Simulation summary

bixbyite In2O3, substitutional Si impurity at the In site paired with a substitutional Mg impurity at the In site (Si_In–Mg_In), charge +1, spin 1/2, on the In site with 6 O at a mean 2.18 Å and the In site with 6 O at a mean 2.19 Å, about C1 symmetry / HSE06 hybrid DFT (remark: a lower, rearranged state exists) / total net spin on indium atoms -0.02 electrons / total net spin on magnesium atoms 0.00 electrons / total net spin on oxygen atoms 1.03 electrons / total net spin on silicon atoms -0.01 electrons